monoclinic Fe1 Sn2 Y2 [C2/m] was studied in DFT (r2SCAN), where its enthalpy of formation equals -0.56 eV atom⁻¹.
Within DFT (r2SCAN), Sr2Ca8Mg [P4/mmm] is found to have an enthalpy of formation of 0.06 eV atom⁻¹.
Within DFT (r2SCAN), cubic Ca1 La3 N4 [Pm-3m] is found to have an enthalpy of formation of -1.29 eV atom⁻¹.
Within r2SCAN+U+rVV10, KPbFe2Br8 [C2/m] is found to have an enthalpy of formation of -0.94 eV atom⁻¹.
BaNi(CO3)2 [R-3] was studied in r2SCAN+U, where its enthalpy of formation equals -1.99 eV atom⁻¹.
Within DFT (r2SCAN), Mn2TiAl [Fm-3m] is found to have an enthalpy of formation of -0.30 eV atom⁻¹.
Within DFT (r2SCAN), Mg14SnBi [Amm2] is found to have an enthalpy of formation of -0.01 eV atom⁻¹.
Within DFT (r2SCAN), monoclinic In2 Ir1 Sr2 [C2/m] is found to have an enthalpy of formation of -0.48 eV atom⁻¹.